DFT results

## W(110) with a (2×1) array of threefold-coordinated O adatoms at a coverage of 0.5 ML, reaction [C4H9S]* + MoCl5 → Cl* + [C4H9S]MoCl4 at a full inhibitor layer of butanethiol (bound by BuSH → C4H9S* + ½ H2; 5.3 per nm²), cell footprint 1.70 nm², gas pressure set to 10 Pa
transition-state theory on optB88-vdW//r2SCAN+rVV10 results
remark: not checked against measurements; a higher saddle may lie on the way; an inhibitor lifts off the surface, over an unknown barrier; each molecule is taken to wait as the bound ion; from a constrained structure, not a true saddle; the adsorbed precursor is ionized, so this holds only at about one per cell; with estimated vibrations
Arrhenius activation energy of the reaction from the adsorbed state at 400 °C: 1.73 eV
log10 of the forward rate constant from the adsorbed state (s⁻¹) at 400 °C: -0.5

## Si0.5Ge0.5(100)-(2×1), with one H on each dimer atom, reaction Ge-H* + MoOCl4 → Ge-MoOCl3* + HCl, 1.22 nm² cell, gas at 10 Pa
transition-state theory on HSE06-D3(BJ)//r2SCAN+rVV10 results
remark: r2SCAN+rVV10 missed its lab check on sticking probabilities; an electron probably moves on adsorption; its electronic state is in doubt; one random arrangement of the alloy; with estimated vibrations
Arrhenius activation energy of the reaction from the adsorbed state at 250 °C: 0.90 eV
log10 of the forward rate constant from the adsorbed state (s⁻¹) at 250 °C: 4.4

## OH-terminated amorphous Al2O3 (7.2 OH nm⁻²), reaction C4H11O3Si* + H2 → Si(nBu)(OH)3 + H* at a full inhibitor layer of butyltrihydroxysilane (bound by Si(nBu)(OH)3 + OH* → SiC4H11O3* + H2O; 3.6 per nm²), cell footprint 1.11 nm², gas pressure set to 10 Pa
transition-state theory on rev-vdW-DF2//r2SCAN+rVV10 results
remark: r2SCAN+rVV10 missed its lab check on layers' densities and losses; one patch of a glass that a learned potential made; the slab has a lower form
Arrhenius activation energy of the reaction from the adsorbed state at 250 °C: 2.16 eV
log10 of the forward rate constant from the adsorbed state (s⁻¹) at 250 °C: -11.9
log10 of the reverse rate constant in s⁻¹ at 250 °C: 7.8
E_a for desorption of the gaseous product (Arrhenius, 250 °C): 1.03 eV
base-10 logarithm of the product desorption rate constant in s⁻¹ at 250 °C: 10.5
log10 of the reactive sticking coefficient at 250 °C: -24.8

## bare Ru(0001), reaction HfCp2Me2 → C12H15Hf* + H* (by C-H scission; HfCp2Me2 = bis(cyclopentadienyl)dimethylhafnium) at a full inhibitor layer of butanal (bound by butanal → C4H7O* + ½ H2; 3.8 per nm²), less one molecule per cell,, 1.57 nm² cell, gas at 10 Pa
transition-state theory on rev-vdW-DF2//r2SCAN+rVV10 results
remark: not checked against measurements; an unconfirmed saddle; with estimated vibrations
Arrhenius activation energy of the reaction from the adsorbed state at 250 °C: 0.05 eV
log10 of the forward rate constant from the adsorbed state (s⁻¹) at 250 °C: 10.1
log10 of the reverse rate constant in s⁻¹ at 250 °C: 7.6
log10 of the reactive sticking coefficient at 250 °C: -1.3

## amorphous HfO2 with 6.7 OH per nm², reaction O-H* + LaCp3 → O-La(C5H5)2* + CpH (LaCp3 = tris(cyclopentadienyl)lanthanum) at a full inhibitor layer of butanethiol (bound by BuSH + OH* → C4H9S* + H2O; 3.3 per nm²), less one molecule per cell,, 1.19 nm² cell, gas at 10 Pa
transition-state theory on rev-vdW-DF2//r2SCAN+rVV10 results
remark: not checked against measurements; one patch of a glass that a learned potential made; with estimated vibrations
Arrhenius activation energy of the reaction from the adsorbed state at 250 °C: 0.70 eV
log10 of the forward rate constant from the adsorbed state (s⁻¹) at 250 °C: 6.4
log10 of the reverse rate constant in s⁻¹ at 250 °C: 9.6
E_a for desorption of the gaseous product (Arrhenius, 250 °C): 0.55 eV
base-10 logarithm of the product desorption rate constant in s⁻¹ at 250 °C: 11.0
log10 of the reactive sticking coefficient at 250 °C: -0.6

## a-MoO3 with 4.1 OH/nm² (Mo native oxide model), reaction O-H* + Ru(EtCp)2 → O-Ru(EtCp)* + EtCpH (Ru(EtCp)2 = bis(ethylcyclopentadienyl)ruthenium) at a full inhibitor layer of aniline (bound by aniline + OH* → C6H6N* + H2O; 2.7 per nm²), less one molecule per cell,, cell footprint 1.46 nm², gas pressure set to 10 Pa
transition-state theory on r2SCAN+rVV10 results
remark: not checked against measurements; an unconfirmed saddle; one patch of a glass that a learned potential made; with estimated vibrations
Arrhenius activation energy of the reaction from the adsorbed state at 250 °C: 0.29 eV
log10 of the attempt frequency for reaction from the adsorbed state in s⁻¹ at 250 °C: 12.9
log10 of the forward rate constant from the adsorbed state (s⁻¹) at 250 °C: 10.1
log10 of the reactive sticking coefficient at 250 °C: -11.5

## H/Si(100)-(2×1) at one H per dimer atom, reaction Si-H* + MoO2Cl2 → Si-MoO2Cl* + HCl (with one of its O inserted into a bond of the surface), cell footprint 1.18 nm², gas pressure set to 10 Pa
transition-state theory on r2SCAN+rVV10 results
remark: this method missed its lab check on sticking probabilities; a lower, reacted state exists; a spin crossing wasn't calculated; a structure isn't fully relaxed; other bonds change too; the saddle may be that of another motion; with estimated vibrations
Arrhenius activation energy of the reaction from the adsorbed state at 250 °C: 1.08 eV
log10 of the attempt frequency for reaction from the adsorbed state in s⁻¹ at 250 °C: 12.9
log10 of the forward rate constant from the adsorbed state (s⁻¹) at 250 °C: 2.5
log10 of the reverse rate constant in s⁻¹ at 250 °C: 8.0
log10 of the reactive sticking coefficient at 250 °C: -10.8

## amorphous SiO2 with 4.1 OH per nm², reaction O-H* + SiH2I2 → O-SiH2I* + HI at a full inhibitor layer of (dimethylamino)trimethylsilane (bound by SiMe3(NMe2) + H* → SiC3H9* + C2H7N; 2.8 per nm²), less one molecule per cell,, 1.45 nm² cell, gas at 10 Pa
transition-state theory on r2SCAN+rVV10 results
remark: not checked against measurements; from a constrained structure, not a true saddle; one patch of a glass that a learned potential made; the slab has a lower form; with estimated vibrations
Arrhenius activation energy of the reaction from the adsorbed state at 400 °C: 0.87 eV
log10 of the attempt frequency for reaction from the adsorbed state in s⁻¹ at 400 °C: 12.0
log10 of the forward rate constant from the adsorbed state (s⁻¹) at 400 °C: 5.5
log10 of the reverse rate constant in s⁻¹ at 400 °C: 5.2
log10 of the reactive sticking coefficient at 400 °C: -8.6